crystal & symmetry & system & theory & remark & result & measured \\
\hline
AlCuRu & I4mm & at the lattice parameters of NiCuAl & PBEsol & - & lowest zone-center optical phonon frequency (negative if imaginary) 227.8 1/cm & - \\
AsB2Sb & P-4m2 & biaxial ε∥ = -1.5%, (001) plane & PBEsol & without LO-TO splitting & highest-frequency Γ mode without LO–TO splitting 691 1/cm & - \\
rock-salt hafnium carbide & Fm-3m & - & r2SCAN & - & EPC constant λ 0.189; electron mean free path at 300 K 24.80 nm & - \\
face-centered cubic aluminum & - & - & AM05 & - & elastic Debye temperature θD 487.4 K & Debye temperature 395 K (fcc) \\